Calculated properties

clean bixbyite In2O3(111), ligand transfer O* + TaF5 → O-TaF4* + F*, which hands F to a top In atom (originally bonded to 5 O), surface area of 1.78 nm² per cell; transition-state theory on HSE06-D3(BJ)//r2SCAN+rVV10 (remark: not checked against measurements; a higher saddle may lie on the way; the barrier may be largely the molecule's release from another site; the ligand ends on another atom); log10 of the surface reaction rate constant in s⁻¹ at 150 °C, from the adsorbed state -0.6; log10 of the surface reaction rate constant in s⁻¹ at 250 °C, from the adsorbed state 2.1; log10 of the surface reaction rate constant in s⁻¹ at 350 °C, from the adsorbed state 3.9
H-decorated V_O near the interface between the (100) face of orthorhombic Hf0.5Zr0.5O2 and amorphous SiO2, 5.7 Å into the a-SiO2 from interface 1; HSE06 (remark: one site in one model; not checked against measurements); hydrogen binding energy (positive when bound, relative to the free atom) for a charge-conserving reaction at q = 0 1.81 eV; binding energy (positive if bound) relative to a free H atom (Fermi level at the CBM of orthorhombic Hf0.5Zr0.5O2) 2.21 eV
an O vacancy near the interface of ZrO2/SiO2 on Si(001), 0.8 Å into the amorphous SiO2 from interface 3, the second interface of SiO2 with ZrO2, at a site bonded to 1 Si + 2 Zr; r2SCAN (remark: one site in one model; shallow levels aren't counted; a nearby site is lower; a lower state of another sort isn't counted); charge state of lowest formation energy with EF at the silicon valence band edge 2 e; thermodynamically stable charge state for EF at the Si CBM 0.00 e
amorphous Ga-Zn-O with Ga:Zn = 5:1, O atom (bonded to 3 Ga; 2.74 Å from the defect) at an O vacancy holding two H (charge +2; as one H on metal and a hydroxyl; the missing O was bonded to 3 Ga; nearest metals Ga at 1.8 Å, Ga at 1.8 Å, Ga at 2.5 Å, Ga at 3.3 Å and Ga at 3.4 Å); r2SCAN (remark: such values missed their lab check; a learned potential made the glass); nuclear quadrupole coupling constant C_Q of ¹⁷O 5.10 MHz; EFG tensor asymmetry 0.51
diamond cubic Si (Fd-3m), Zn on Si's site next to interstitial Cu, net spin 1 μB at charge 0 and 0 μB at charge -1; DD-r2SCAN (remark: such values missed their lab check); luminescence band width at 0 K for capture of an electron by the defect with charge 0 0.11 eV
(0001)-oriented β-Si3N4 with 6.0 NH2 and 6.0 NH surface species per nm², band of the antisymmetric Hf-N stretch of N bonded to two C and Hf (mixed with the rock of CH3 bonded to N; one mode per cell) at the reacting site after the step N-H* + Hf(NMe2)4 → N-Hf(NMe2)3* + HNMe2, in-plane cell area of 1.5 nm²; rev-vdW-DF2 (remark: such values missed their lab check in r2SCAN+rVV10; the product may have lower forms; less sure, as it couples to atoms that were held); harmonic normal-mode frequency 507 cm-1
bilayer of GaSe-type GaInS2 (S-Ga-In-S from the bottom) on PtSe2 in AbC AbbA stacking, stacking sequence read from the bottom up, capital letters denote anions, lattice-matched by strain; LDA (remark: not checked against measurements); perpendicular distance between facing atomic planes of neighbouring layers 2.685 Å; ΔV (top vacuum − bottom vacuum) -211.6 mV; interlayer C-mode frequency (rigid-layer approximation) 23.2 cm-1; LB mode frequency (rigid-layer approximation) 25.0 cm-1
NH2 adsorbed on hydroxylated α-Al2O3(0001), with 5.1 terminal OH and 5.1 bridging OH per nm², coverage 0.73 per nm², intact; r2SCAN+rVV10 (remark: at best metastable, as a reacted form is lower in r2SCAN+rVV10; a bond of the surface opens); Bader charge on the adsorbate (net, positive for electron loss) -0.04 e; shift in the local vacuum level above the surface upon adsorption -0.89 eV; adsorbate spin magnetic moment from Hirshfeld partitioning (absolute value) 0.88 μB
the reaction 3 MoO2Br2(g) + (CH3)3CNH2(g) → MoN(s) + 2 MoOBr3(g) + 4 CO(g) + 11/2 H2(g); RPBE//rev-vdW-DF2 (remark: this method missed its lab check, putting depositions too far uphill); ΔEel for the reaction 8.71 eV; ΔrG at 200 °C, pi = 1 bar for every gas 2.40 eV; ΔrG at 300 °C, pi = 1 bar for every gas 1.36 eV; ΔrG at 400 °C, pi = 1 bar for every gas 0.32 eV
cubic AlAs, point defect Te_As, charge state +1; r2SCAN (remark: such values missed their lab check, which had only other elements; one k-point can split like atoms by about 0.3 eV); initial-state chemical shift of the Al 2p binding energy with respect to the defect-free host, averaged over 4 atoms located 2.7 Å from the center of the defect 0.57 eV
In-Ga-Zn oxide (amorphous, 10:1:1 metal atomic ratio), O atom (bonded to 4 In at 2.12 to 2.27 Å) (the lower in coupling of 2 such), sample 7, generated by quenching, no defect introduced; HSE06 on r2SCAN geometries (remark: such values missed their lab check; a learned potential made the glass); nuclear quadrupole coupling constant C_Q of ¹⁷O -2.92 MHz
diffusion of Ru along the coincidence interface between Rh(111) and N-terminated TiN(111), 16:13 coincidence cell, rotation angle 13.9°, TiN strained by -0.4% and -0.4%; RPBE (remark: the same calculation in r2SCAN missed its lab check; an idealized interface); Q = E_f + Em along [-101] (E_f = 0 if no defect must form) 2.18 eV; Q = E_f + Em along [1-21] (E_f = 0 if no defect must form) 2.18 eV
Si(001)–Al2O3 interface, Al atom (bonded to 4 O at 1.73 to 1.86 Å; 4.3 Å from the defect's centre; 3.2 Å into the amorphous Al2O3 from the interface) at a Si dangling bond (backed by two Si and one O) (charge -1; 0.6 Å into the Si from the interface) in a stack; r2SCAN ΔSCF on HSE06 geometries (remark: atoms' shifts narrowly missed their lab check; one small model of the interface; the frozen core made Al's shifts 12% off in test molecules); Al 2p CLS vs. the same atom with the defect absent -0.13 eV
In-Ga-Zn oxide (amorphous, 1:3:2 metal atomic ratio), Ga atom (bonded to 4 O at 1.81 to 1.92 Å), sample 8, generated by quenching, no defect introduced; HSE06 on r2SCAN geometries (remark: such values missed their lab check; a learned potential made the glass); ⁷¹Ga NMR quadrupolar coupling parameter C_Q 13.9 MHz
the reaction HI* → H* + I* on Rh(111) precovered with 1.9 (Cp) per nm², 1.57 nm² cell; r2SCAN+rVV10//rev-vdW-DF2 (remark: the same calculation in rev-vdW-DF2 missed its lab check on clean surfaces' barriers; any barrier to entering the layer is left out; the saddle is mainly another motion than the bond's breaking; the slab's lower magnetic state isn't used); apparent activation energy relative to the gas-phase reactant -0.71 eV
gaseous GaMe2(OCH2CF3), name: dimethyl(2,2,2-trifluoroethoxo)gallium; binary-encounter-Bethe (BEB) theory on G0W0 levels//ωB97X-D3(BJ) (remark: not checked against measurements); total cross section for ionization by electron impact at 100 eV 18.1 Å²; total cross section for ionization by electron impact at 200 eV 15.6 Å²; total cross section for ionization by electron impact at 500 eV 9.95 Å²; total cross section for ionization by electron impact at 1000 eV 6.28 Å²
SiI* → I* + Si* step on silicon-terminated Mo5Si3(110); r2SCAN+rVV10//rev-vdW-DF2 (remark: not checked against measurements); reaction energy at infinite separation of the adsorbed species -0.39 eV
reaction Nb(CH3)3Cl2(g) + Si2H6(g) → Nb(SiH3)(CH3)2Cl2(g) + SiH3CH3(g); transition-state theory with Eckart tunneling on ωB97M-V//ωB97X-D3(BJ) (remark: not checked against measurements); log10 P_rxn (per collision, T = 100 °C, high-pressure limit) -25.7; log10 P_rxn (per collision, T = 200 °C, high-pressure limit) -21.7; log10 P_rxn (per collision, T = 300 °C, high-pressure limit) -19.1; log10 P_rxn (per collision, T = 400 °C, high-pressure limit) -17.3
freestanding (001)-oriented monoclinic ZrO2 (P21/c) thin film with a thickness of 6 cation layers, 2x1 cell, bare film, La-doped at 1 Zr sites with 1 interstitial H, cell area 54 Å², dopants in the central layers; r2SCAN+rVV10 (remark: not checked against measurements); energy to dissolve hexagonal La2O3 along with H2O in the host and precipitate monoclinic ZrO2 0.159 eV per La; magnitude of the dopant-induced change in the vacuum potential step across the slab 0.17 eV
In-Ga-Zn oxide (amorphous, 1:1:4 metal atomic ratio), O atom (bonded to 1 In, 1 Ga and 2 Zn; 3.24 Å from the defect) at an O vacancy holding one H (charge +1; as H on metal; the missing O was bonded to 1 Ga and 2 Zn; nearest metals Ga at 1.8 Å, Zn at 2.1 Å, Zn at 2.8 Å, Zn at 3.2 Å and Zn at 3.3 Å); LAK on r2SCAN geometries (remark: such values missed their lab check; a learned potential made the glass); nuclear quadrupole coupling constant C_Q of ¹⁷O 1.72 MHz
interstitial hydrogen near the interface between amorphous HfO2 and monolayer WS2, ML WS2, d = 0.4 Å from interface 2, coordinated by 1 O for q = +1 and by 1 Hf for q = -1; r2SCAN+rVV10 (remark: one site in one model; one charge is only metastable; the same calculation in HSE06 missed its lab check); (+1/0) charge transition level above the VBM of monolayer WS2 3.75 eV; (+1/-1) charge transition level above the VBM of monolayer WS2 2.30 eV
ordered In0.125Al0.875N (Cm), point defect Pd_In, ordered alloy; HSE06; dNN(Pd–N) at q = +2 1.94 Å; off-center displacement of Pd (charge state +2) 0.09 Å; dNN(Pd–N) at q = +1 1.98 Å; off-center displacement of Pd (charge state +1) 0.04 Å; dNN(Pd–N) at q = 0 2.06 Å; off-center displacement of Pd (charge state 0) 0.02 Å
splitting of adsorbed O2 into 2 adsorbed oxygen atoms on the iridium (211) surface bearing 1.6 acetylacetonate groups per square nanometer, 1.82 nm² cell, acac: acetylacetonate; optB88-vdW//rev-vdW-DF2 (remark: the same calculation in rev-vdW-DF2 missed its lab check on clean surfaces' barriers; the layer has a lower arrangement that the search missed; the search may have missed a lower arrangement of the layer; no saddle was found on the path; the clean surface's cell may differ in width); highest energy along the proposed pathway minus the clean-surface value, both relative to the gas phase 0.06 eV
amorphous In-Ga oxide (In:Ga = 1:5), O atom (neighbours Ga at 1.91 Å (which has 5 O), Ga at 1.93 Å (5 O), Ga at 1.94 Å (5 O)), defect-free, quenched sample 8, 1 eV broadening, energy scale calibrated to ZnO's measured peak; r2SCAN with half a core hole (remark: not checked against measurements; a learned potential made the glass); O K-edge XAS peak cross-section (1st of 5 peaks) 0.94 Mb; cross section at the 2nd of 5 maxima in the O K-edge NEXAFS 0.80 Mb; O K-edge NEXAFS cross section at the 3rd of 5 maxima 1.20 Mb; photoabsorption cross-section σ at O K-edge peak 4 of 5 0.56 Mb; photoabsorption cross-section σ at O K-edge peak 5 of 5 0.56 Mb
amorphous In-Ga oxide (In:Ga = 1:1), Ga atom (bonded to 4 O; 1.98 Å from the defect) at an O vacancy (charge +2; the missing O was bonded to 3 Ga; nearest metals Ga at 2.0 Å, Ga at 2.2 Å, Ga at 2.3 Å, Ga at 3.2 Å and In at 3.5 Å); r2SCAN (remark: such values missed their lab check; a learned potential made the glass); ⁷¹Ga NMR quadrupolar coupling parameter C_Q 29.4 MHz; EFG tensor asymmetry 0.65
Al adatom on single-layer 1T-PtS2; rev-vdW-DF2 (remark: the same calculation in r2SCAN+rVV10 missed its lab check on metal adatoms; the adatom is metastable, as it's lower once it enters or rearranges the surface); ΔE_ads from the free atom (negative = exothermic) -2.104 eV
amorphous In-Zn-O with In:Zn = 1:3, O atom (bonded to 4 Zn at 1.96 to 2.05 Å), sample 5, generated by quenching, no defect introduced; HSE06 on r2SCAN geometries (remark: such values missed their lab check; a learned potential made the glass); nuclear quadrupole coupling constant C_Q of ¹⁷O -1.58 MHz
monoclinic HfO2 (P2_1/c), In_Hf–La_Hf, charge -1, spin 1/2, about C1 symmetry, nucleus: Hf with 7 O at 2.03 to 2.31 Å, 2.16 Å from the atom with the most spin; HSE06 (remark: this charge is never the stable one); Voronoi spin population of the atom 0.002 electrons; p-projected spin magnetization within the atom's PAW sphere 0.001 electrons; integrated d spin density inside the atomic PAW sphere 0.001 electrons
reaction MoO2Cl2(g) + 4 CH3OH(g) → Mo(s) + 4 CO(g) + 5 H2(g) + 2 HCl(g) + 2 H2O(g); r2SCAN+rVV10//rev-vdW-DF2 (remark: this method missed its lab check, putting depositions too far uphill); ΔEel for the reaction 7.49 eV; ΔrG at 200 °C, pi = 1 bar for every gas 1.21 eV; ΔrG at 300 °C, pi = 1 bar for every gas 0.19 eV; ΔrG at 400 °C, pi = 1 bar for every gas -0.83 eV
gaseous Al(NH2), name: amidoaluminium; binary-encounter-Bethe (BEB) theory on G0W0 levels//ωB97X-D3(BJ) (remark: this method missed its lab check); peak total electron-impact ionisation cross-section 6.68 Å²
4H-SiC, As_Si–Si_C, 4H polytype, charge 0, spin 1/2, on the hexagonal site of C and the quasi-cubic site of Si, about Cs symmetry, nucleus: As with 3 C at 1.97 to 1.98 Å and 1 Si at 2.21 Å, part of the defect and with the most spin; DD-PBE0 on HSE06 geometries (remark: this charge is never the stable one); CQ(⁷⁵As) -148 MHz; Voronoi spin population of the atom 0.153 electrons
In-Ga-Zn oxide (amorphous, 3:1:1 metal atomic ratio), Ga atom (bonded to 5 O; 3.67 Å from the defect) at interstitial H (charge -1; as H on metal; nearest metals In at 1.8 Å, In at 2.3 Å, In at 2.7 Å, In at 3.0 Å and Ga at 3.2 Å); HSE06 on r2SCAN geometries (remark: such values missed their lab check; a learned potential made the glass; usually not the lowest form at this charge); ⁷¹Ga NMR quadrupolar coupling parameter C_Q 6.7 MHz